First-principles data

Formula & Symmetry & Case & Theory & Remark & Result \\
\hline
Mn2Co2Al7 & #12 & under biaxial strain of +2% in the (001) plane & mBEEF & - & mean density of states in a window of roughly ±0.4 eV centred on EF 0.388 states/eV per atom; electron spin polarization in an energy window around EF -23.51 %; maximum spin magnetic moment on a single atom 2.747 μB \\
Hf2Ti2In2AlGa & #25 & - & MS-B86bl & - & mean density of states in a window of roughly ±0.4 eV centred on EF 0.707 states/eV per atom \\
NbWMn4 & #164 & under biaxial strain of +2% in the (0001) plane & r²SCAN & doubtful: the average over energy may be far from the value at the Fermi level itself, and can even change the other way & mean density of states in a window of roughly ±0.4 eV centred on EF 1.346 states/eV per atom \\
Te3As4 & #166 & +3% [0001] uniaxial strain, lateral dimensions fixed & r2SCAN+D3(BJ) & doubtful: the k-mesh, or the interpolation on it, may be too coarse & mean density of states in a window of roughly ±0.4 eV centred on EF 0.184 states/eV per atom \\